DFT results

Within r2SCAN, HfNbCrN₃ in No. 15 is found to have an average volume per atom of 10.6 Å³/atom.
PdGe₂ in No. 12 was studied in r2SCAN, where its average volume per atom equals 17.5 Å³/atom.
Sn2Ge5Te7 in R-3m was studied in HSE06, where its theoretical electronic band gap equals 0.33 eV.
Pd₃In in No. 221 ((110) in-plane biaxial strain of +3.6%, no out-of-plane cell relaxation) was studied in PBEsol, where its density of states N(E) averaged over approximately EF ± 0.2 eV equals 0.875 states/eV per atom, its average Fermi velocity equals 3.316 10⁵ m/s, its total energy per atom referenced to zero strain equals 41.72 meV/atom and its average in-plane stress (tensile positive) equals 11.04 GPa.
CdN3 in P21/c (at 8 GPa) was studied in rev-vdW-DF2, where its theoretical electronic band gap equals 0.60 eV.
TlGeP in P3m1 was studied in LDA, where its density of states N(E) averaged over approximately EF ± 0.2 eV equals 0.040 states/eV per atom.
Within r2SCAN, TiCu₂Ga₅ in No. 139 (under biaxial strain of -1% in the (001) plane) is found to have a density of states N(E) averaged over approximately EF ± 0.2 eV of 0.260 states/eV per atom, a total energy per atom referenced to zero strain of 1.462 meV/atom and an average in-plane stress (tensile positive) of -1.766 GPa.
L12 TaRh₃ was studied in LDA, where its formation energy from the elements equals -0.63 eV per atom.
Ba₃Ge₂Si₂ in No. 71 (under biaxial strain of +0.75% in the (001) plane) was studied in PET-OMAD-S (machine-learned potential), where its total energy per atom referenced to zero strain equals 0.700 meV/atom and its average in-plane stress (tensile positive) equals 0.521 GPa.
NaSrSb in No. 194 (uniaxial strain ε = +1% along [11̄00]) was studied in HSE06, where its average volume per atom equals 31.9 Å³/atom.
Within HSE06, Ag₄Hg₂SiGeSe₄Te₄ in No. 5 is found to have a theoretical electronic band gap of 0.95 eV.
Within PET-OMat-S (machine-learned potential), ZnMn₂TiO₆ in No. 146 (under biaxial strain of -0.75% in the (0001) plane) is found to have a total energy per atom referenced to zero strain of 1.264 meV/atom and an average in-plane stress (tensile positive) of -2.515 GPa.